First-principles data

formula  space group  functional  remark  E_mix (ref. HgGaAlTe4 and CdGaAlTe4, both I-4) [meV atom⁻¹]
CdHgGa2Al2Te8  C2  HSE06+D3(BJ)  doubtful: it includes the strain energy of another functional's geometry  0.009